{"formula": "K2VAs2", "sg": "Ibam, no. 72", "xc": "r²SCAN+rVV10 shifted to the HSE06 gap", "long-wavelength index of refraction": 3.19, "high-frequency relative permittivity": 10.2, "index of refraction at 589 nm": 2.89, "long-wavelength refractive-index anisotropy": 2.086, "birefringence at a wavelength of 589 nm": 0.934, "direct optical absorption onset E_onset at 1 μm⁻¹ [eV]": 0.87}
{"formula": "InCrSbF6", "sg": "P1, no. 1", "xc": "r²SCAN+U+rVV10 shifted to the HSE06 gap", "long-wavelength index of refraction": 1.81, "high-frequency relative permittivity": 3.26, "index of refraction at 589 nm": 1.86, "long-wavelength refractive-index anisotropy": 0.102, "birefringence at a wavelength of 589 nm": 0.132, "Abbe coefficient": 19}